Calculated properties

Task: estimate the r²SCAN+rVV10 with HSE06 band edges result for a fcc Al(111) contact on trirutile MgTa2O6(101), coincidence cell 2 (remark: this method failed a lab check: a barrier's change between two metals on one substrate).
Answer: Schottky barrier to the conduction band 0.407 eV and Schottky barrier to the valence band 4.04 eV

Q: What does r²SCAN+rVV10 give for cubic Li2Se(110) on an orthorhombic Zn2SnO4(010) [spinel (110)] substrate?
A: The interface separation energy is 1.82 J m⁻², the shortest distance across the interface is 1.90 Å and the interface dipole (ID) is 0.260 eV.